First-principles data

[r2SCAN+rVV10] Sc3FeO in Pm-3m, -1% biaxial strain in the (111) plane: atomic volume = 16.1 Å3/atom